First-principles data

With r²SCAN, we obtain for BaGaGeH (P3m1) an electronic permittivity of 15.5, an ionic permittivity of 5.74, a refractive index of 3.94, a birefringence of 0.958, a reflectance below the gap of 0.355 and an electronic polarisability of 16.8 Å³ per formula unit.